Calculated properties

We ran DFT-LDA on tetragonal (P42/nmc) ZrO2 (clamped to the polar phase's (111) plane at 0% biaxial strain, in its own lowest orientation) (remark: not checked against measurements) and found that its shortest edge of the pseudocubic cell is 5.032 Å, its middle edge of the pseudocubic cell is 5.034 Å and its longest edge of the pseudocubic cell is 5.132 Å. We ran ωB97M-V/SMD//B3LYP-D4 on the aqueous-phase conversion of H3PO4 and Ti(OH)3(OSi(OH)3) to Ti(OH)3(OP(O)(OH)2) and Si(OH)4 (1 molar in pure water, molecules treated as undissociated, explicit solvent omitted) (remark: checked against only a few measurements) and found that its Gibbs energy of reaction at 25 °C is -8.2 kJ/mol and its electronic energy of reaction is -7.0 kJ/mol. We ran HSE06 hybrid DFT on O interstitial in 3:1:1 (In:Ga:Zn) amorphous In-Ga-Zn oxide (at a site where it rests at charge 0 as a peroxide ion, with O bonded to In at 2.23 Å, In at 2.26 Å, and O bonded to In at 2.08 Å, Ga at 2.14 Å, Fermi level at the conduction band minimum, against ½O2) (remark: a learned potential made the glass; not checked against measurements, and a related check on crystals missed; one site in one model) and found that its formation energy (charge 0) is 0.52 eV and its formation energy (charge -2) is 0.09 eV. When the aqueous cleavage of the Si-O bond of Si(OSiH3)F2-OSiH3 (a cluster model of SiO2) by HF (6 further explicit waters, etchant at 1 mol/L, associative path) is calculated with ωB97M-V/C-PCM//B3LYP-D4 (remark: this method missed its lab check; the change with temperature is unreliable), the log10 of the Eyring rate per bond in s⁻¹ (80 °C, 1 mol/L of etchant) is 1.9. We ran LAK with a full core hole on r2SCAN geometries on an O atom (of a hydroxyl; neighbours Ga at 1.89 Å (which has 4 O), Zn at 2.10 Å (4 O); H at 0.970 Å; 0.97 Å from the defect) at interstitial H (charge +1; as a hydroxyl; nearest metals Ga at 2.3 Å, Zn at 2.4 Å, Ga at 3.3 Å, Zn at 3.3 Å and Zn at 3.4 Å) in a-In–Ga–Zn–O with cation ratio In:Ga:Zn = 1:3:2 (remark: such values missed their lab check; a learned potential made the glass) and found that its shift of the onset of the O K-edge absorption (relative to the same atom without the defect) is 1.44 eV and its shift of the centroid of the O K-edge absorption (relative to the same atom without the defect) is 0.62 eV. We ran PBEsol + non-self-consistent spin-orbit coupling on a free-standing 3.05 nm thick (110) film of Pt [Fm-3m] (22 atomic layers, 300 K, current along [001]) (remark: not checked against measurements) and found that its ballistic conductance per width (Fermi level shifted by -0.2 eV) is 43.1 G₀/nm, its ballistic conductance per width (Fermi level shifted by -0.1 eV) is 44.2 G₀/nm, its ballistic conductance per width (Fermi level shifted by +0.1 eV) is 38.8 G₀/nm and its ballistic conductance per width (Fermi level shifted by +0.2 eV) is 37.4 G₀/nm. We ran transition-state theory on rev-vdW-DF2//r2SCAN+rVV10 on the reaction HfCp(NMe2)3 → Hf(C5H5)(NMe2)2* + NMe2* (HfCp(NMe2)3 = (cyclopentadienyl)tris(dimethylamido)hafnium) at a full inhibitor layer of butanoic acid (bound by nPrCOOH → C4H7O2* + ½ H2; 6.3 per nm²) on bare (0001) face of ruthenium (1.57 nm² slab cell, gas phase at 10 Pa) (remark: not checked against measurements; a surface atom is drawn up, over an unknown barrier; an inhibitor lifts off the surface, over an unknown barrier; from a constrained structure, not a true saddle; includes a rearrangement of the surface; its electronic state is in doubt; the final products' energy is unknown; the inhibitors move aside, over an unknown barrier; with estimated vibrations) and found that its log10 of the net rate per site in s⁻¹, ignoring competing reactions (150 °C) is -73.8, its log10 of the net rate per site in s⁻¹, ignoring competing reactions (250 °C) is -61.1 and its log10 of the net rate per site in s⁻¹, ignoring competing reactions (350 °C) is -52.4. We ran harmonic transition-state theory on rev-vdW-DF2 on the reaction CCC* → C2* + C* on Ru/Si-terminated CsCl-type RuSi(110) (remark: this method missed its lab check on barriers; the barrier may be too low, as DFT didn't follow the whole path) and found that its log10 of the forward rate constant in s⁻¹ (200 °C) is -5.4, its log10 of the forward rate constant in s⁻¹ (300 °C) is -2.1, its log10 of the forward rate constant in s⁻¹ (400 °C) is 0.2 and its log10 of the backward rate constant in s⁻¹ (300 °C, per site at unit coverages) is 0.0. We ran LDA on r2SCAN+rVV10 geometries on an unsupported 5-cation-layer (111) slab cleaved from ferroelectric o-Hf0.5Zr0.5O2 (Pca21) (polarization along c, alternating Hf/Zr cation planes, biaxially strained by -1.5%, bare surfaces) (remark: not checked against measurements; includes the effect of the field from its faces' net charge) and found that its excess energy per surface area (mean of both faces, relative to the equally strained crystal) is 1.553 J/m² and its energy relative to the bulk monoclinic (P21/c) phase without strain is 467.2 meV per cation. We ran ωB97M(2)//PBE0-D3(BJ) on the gas-phase reaction BBr3(CO) → BBr3 + CO (remark: this method missed its lab check) and found that its bond dissociation enthalpy at 298 K is 3.0 kJ/mol. We ran r2SCAN+rVV10 on a ferroelectric o-phase (Pca21) Hf0.5Zr0.5O2 (001) layer between two grounded Ti-terminated TiN (111) contacts (8 cation planes thick, ordered alloy, rock-salt TiN strained to fit the film, abrupt single-domain model, polarization counted from cubic fluorite, polarized from bottom to top, with one O vacancy between cation planes 7 and 8 from the bottom, on a site that is fourfold in the bulk, one per 79 Å², neutral cell, planes counted from the interface that the polarization points away from) (remark: not checked against measurements; the film became distorted at an interface) and found that its density of states at the Fermi level in cation plane 7 is 0.14 per eV per cation and its density of states at the Fermi level in cation plane 8 is 0.40 per eV per cation. When an N atom (bonded to 2 H and N, and to Cu of the surface) of intact adsorbed MeNHNH2 on adsorbate-free Cu (111) facet (at a coverage of 1.14/nm²) is calculated with PBEsol ΔSCF on r2SCAN+rVV10 geometries (remark: not checked against measurements), the core-level N 1s binding-energy shift (relative to N bonded to 2 H and N in gaseous MeNHNH2, after adding the adsorbate-free surface's work function) is 0.04 eV.